Calculated properties

PBEsol predicts that Rb2I2BrCl (space group Cm) (+1.12% shear strain between [001] and [010]) (remark: without LO-TO splitting) has a highest zone-center phonon frequency of 186 cm-1.
PBEsol gives orthorhombic In<sub>2</sub>AsSb (space group Pmm2) a volume of 31.3 Å³/atom.
LDA (VWN) predicts that tetragonal In<sub>2</sub>Au<sub>2</sub>Lu (space group I4/mmm) (remark: doubtful) has a density of states within about 0.2 eV of the Fermi level of 0.441 states/eV per atom.
r2SCAN predicts that monoclinic HgCu<sub>2</sub>SiSTe<sub>2</sub>Se (space group Cm) (+1.2% shear deformation between [001] and [010]) has a lowest optical phonon at the zone centre (negative if imaginary) of 22.42 cm⁻¹.